Calculated properties

HSE06 hybrid DFT predicts that trigonal Sr3HfGe2O9 (P-3m1, trigonal) has a computed least direct gap of 4.48 eV, a computed band gap with spin-orbit coupling of 4.27 eV and a computed least direct gap with spin-orbit coupling of 4.48 eV. r2SCAN meta-GGA gives trigonal TiV3Ge2C2 (P3m1, trigonal) an elastic constant (C11) of 292 GPa, an elastic constant (C12) of 119 GPa, an elastic constant (C13) of 139 GPa, an elastic constant (C33) of 313 GPa, an elastic constant (C44) of 159 GPa and an elastic constant (C14) of -1.7 GPa. r2SCAN meta-GGA predicts that orthorhombic Na15SnGe8P (Cmcm, orthorhombic) has a field gradient Vzz (Sn) of 7.50 ×10²¹ V/m², a field gradient's asymmetry (Sn) of 0.71, a field gradient Vzz (P) of 1.74 ×10²¹ V/m² and a field gradient's asymmetry (P) of 0.33. r2SCAN meta-GGA predicts that tetragonal lutetium(III) phosphate (LuPO4) (I41/a, tetragonal) has an electron effective mass of 1.80 electron masses. r2SCAN+rVV10 gives tetragonal SrSn2Bi (P4/mmm, tetragonal) a formation energy of -0.4 eV per atom. r2SCAN meta-GGA gives orthorhombic Zr2CoGe (Pmn21, orthorhombic) a states at the Fermi level per eV per atom of its element (Zr 4d) of 1.07, a states at the Fermi level per eV per atom of its element (Co 3d) of 0.65, a states at the Fermi level per eV per atom of its element (Ge 4s) of 0.017 and a states at the Fermi level per eV per atom of its element (Ge 4p) of 0.21. r2SCAN meta-GGA predicts that orthorhombic Ba2ZnSi3 (Fmmm, orthorhombic) has a shear modulus of 43.9 GPa, a Young's modulus of 105 GPa, a Poisson ratio of 0.19, a density of 4.55 g/cm³, a hydrostatic bulk modulus of 56.3 GPa and a universal anisotropy index of 0.08. r2SCAN meta-GGA gives monoclinic La2AgF8 (C2/m, monoclinic) a volume of 17 Å³ per atom. r2SCAN meta-GGA gives trigonal AgAuV2S4 (P-3m1, trigonal) an electrons per atom (filled shells, S 3p) of 4.5 and a band centre from the valence band top (filled shells, S 3p) of -4.26 eV. r2SCAN meta-GGA predicts that Pr3Si2 (P4/mbm) (remark: 4f moments left out) has a log moment slope with log volume of 2.42 and a hydrostatic bulk modulus of 63.9 GPa. r2SCAN+U predicts that CuCo2F6 (P42/mnm) has a gap slope with pressure of 2.2 meV/GPa, a computed gap slope with log volume of -0.26 eV, a computed least direct gap slope with log volume of -0.41 eV, a log moment slope with log volume of 0.07 and a hydrostatic bulk modulus of 120 GPa. r2SCAN meta-GGA predicts that tetragonal Sc3Cu2Ag (P4/mmm, tetragonal) has an interband ε2 (3 eV) of 8.1 and an interband ε2 (5 eV) of 7.8. r2SCAN meta-GGA gives tetragonal Hf2TaFe5B2 (P4/mbm, tetragonal) a net spin moment (with spin-orbit coupling) of 1.14 μB per formula unit. r2SCAN meta-GGA gives Ca3Ce2ThN6 (C2/m) an elastic constant (C46) of 12.3 GPa. r2SCAN+U gives Ni3Fe4(PO4)6 (P-1) an electron density of states mass of 18 m_e, an effective density of conduction states at 300 K of 2e+21 per cm³, a distance to the next conduction band of its spin of 0.10 eV, a hole mass of 14 m_e, a hole density of states mass of 11 m_e and an effective density of valence states at 300 K of 9.1e+20 per cm³. r2SCAN+U+rVV10 shifted to the HSE06 gap predicts that monoclinic MoO(HSO4)(SO4) (P21/c, monoclinic) has a refractive index at 589 nm (along c) of 1.83, a refractive index at 589 nm (along b) of 1.86 and a refractive index at 589 nm (along a) of 1.92.